Task: estimate the transition-state theory on rev-vdW-DF2//r2SCAN+rVV10 result for tetrakis(dimethylamido)hafnium adsorbed on a full inhibitor layer of benzotriazole (bound by benzotriazole + OH* → C6H4N3* + H2O; 4.2 per nm²) on amorphous HfO2 with 6.7 OH per nm² (1.19 nm² cell, gas at 10 Pa) (remark: not checked against measurements; one patch of a glass that a learned potential made; with estimated vibrations).
Answer: log10(equilibrium coverage) of the molecularly adsorbed species at 250 °C, as a fraction of sites and with reactions neglected -9.1